Computed values

When tetragonal HfNb$_{4}$Ta$_{2}$ [I4/mmm] is calculated with r2SCAN, the V/N is 18.6 Å^3/atom.
When orthorhombic HfO$_{6}$Pt$_{2}$ [Pnnm] (temperature: 300) is calculated with Boltzmann equation in r2SCAN, the directionally averaged lattice thermal conductivity κ$_{L}$ at 300 K from the r2SCAN phonon BTE is 30.01 W m⁻¹ K⁻¹, the minimum over directions of the lattice thermal conductivity κ$_{l}$ at 300 K from r2SCAN Boltzmann transport is 18.67 W m⁻¹ K⁻¹, the κ$_{L}$ anisotropy (max/min) at 300 K from the r²SCAN phonon BTE is 2.59, the average phonon linewidth-to-frequency ratio at 300 K from the Boltzmann transport equation with r2SCAN is 0.83 % and the Wigner coherence term as a fraction of the total lattice thermal conductivity at 300 K (r2SCAN, Boltzmann transport) is 1.29 %.
We ran r2SCAN on orthorhombic La$_{3}$O$_{3}$Sb [Pnma] and found that its magnetic moment is 0.00 μB/atom.
We ran r2SCAN on hexagonal ordered K$_{0.25}$Na$_{0.75}$Si$_{2}$ [P6/mmm] and found that its transparency bandwidth above the lowest plasmon energy is 0.00 eV, its width of the spectral range with hyperbolic behavior is 0.76 eV, its C* value in CIELAB colour space is 27, its CIE L* is 47, its a* (+ red, − green) is 27 and its b* component in CIE L*a*b* color space is -5.